Task: estimate the r2SCAN result for CaNi2SiP [I4mm, tetragonal].
Answer: elastic constant C11 230 GPa, elastic constant C12 53.5 GPa, elastic constant C13 81.5 GPa, elastic constant C33 208 GPa, elastic constant C44 86.5 GPa and elastic constant C66 49.0 GPa

Q: What does r2SCAN+rVV10 give for the cesium neptunium selenide Cs5NpSe6 [C2/m, monoclinic]?
A: The Np 6d projected DOS at the Fermi level (states/eV per Np atom) is 0.008, the Np 5f projected DOS at the Fermi level (states/eV per Np atom) is 0.038 and the Se 4p projected DOS at the Fermi level (states/eV per Se atom) is 1.50.

Q: What does r2SCAN give for the titanium chromium germanide Ti4CrGe3 [I4/mcm, tetragonal]?
A: The Ti 3d projected DOS at the Fermi level (states/eV per Ti atom) is 0.85, the Cr 3d projected DOS at the Fermi level (states/eV per Cr atom) is 0.58, the Ge 4s projected DOS at the Fermi level (states/eV per Ge atom) is 0.009 and the Ge 4p projected DOS at the Fermi level (states/eV per Ge atom) is 0.070.

Q: What does r2SCAN give for the Ti-Co-Cu-Ga compound TiCoCuGa [F-43m, cubic]?
A: The unscreened Drude plasma frequency ħω_p is 2.01 eV, the position of the lowest plasmon resonance is 15.66 eV, the total solar absorptance of an opaque surface is 47 %, the daylight transmittance of a 10 nm film is 30 % and the average interband ε₂ between 800 and 2500 nm is 39.

Task: estimate the r2SCAN result for Sc2GeP [Cmcm].
Answer: CIELAB lightness L* 72, CIELAB a* (+ red, − green) -3, b* 1 and C* 3

Task: estimate the r2SCAN result for the Fe-Rh compound Fe4Rh [R-3m, rhombohedral].
Answer: unscreened Drude plasma frequency ħω_p 5.56 eV, minimum Drude plasma frequency over polarization directions 5.48 eV, position of the lowest plasmon resonance 8.82 eV, −ε1/ε2 at 633 nm 0.22, total solar absorptance of an opaque surface 38 % and daylight transmittance of a 10 nm film 23 %

Task: estimate the r2SCAN result for the Mg-Zr-Ti compound Mg3Zr12Ti [P4/mmm, tetragonal].
Answer: elastic constant C11 121 GPa, elastic constant C12 68.8 GPa, elastic constant C13 63.0 GPa, elastic constant C33 122 GPa, elastic constant C44 50.3 GPa and elastic constant C66 57.6 GPa

Task: estimate the r2SCAN result for Pm(SeO3)F [P21/m].
Answer: formation energy from the elements -2.52 eV/atom

Task: estimate the r2SCAN+rVV10 result for KCuZrTe2Se [Cmcm].
Answer: Im ε_inter at ħω = 0.5 eV 7.2, Im ε_inter at ħω = 0.75 eV 6.8, Im ε_inter at ħω = 1 eV 4.8, Im ε_inter at ħω = 1.25 eV 3.5, Im ε_inter at ħω = 1.5 eV 5.1 and Im ε_inter at ħω = 2 eV 11

Q: What does r2SCAN+U give for the lead titanium fluoride PbTiF5 [C2/c, monoclinic]?
A: The density of states effective mass for electrons is 22 m₀, the effective conduction band density of states (300 K) is 2.6e+21 cm⁻³, the spacing of the two lowest conduction bands in the spin channel of the CBM is 0.04 eV, the mh* is 12 m₀, the hole density-of-states effective mass is 15 m₀ and the effective density of states for holes at T = 300 K is 1.4e+21 cm⁻³.

Q: What does r2SCAN give for the Mn-Ni-Al compound MnNi4Al [C2/m, monoclinic] (remark: metallic, and in good metals electrons carry most of the heat)?
A: The Pugh ratio (K/G) is 2.36, the longitudinal speed of sound is 6.05 km/s, the shear wave velocity is 3.15 km/s, the Debye velocity is 3.52 km/s, the ΘD is 467 K and the κL,min is 1.4 W/(m K).

Task: estimate the r2SCAN result for nickel diphosphide (NiP2) [Pnnm, orthorhombic].
Answer: minimum P–P interatomic distance 2.19 angstrom and shortest Ni–P bond length 2.24 angstrom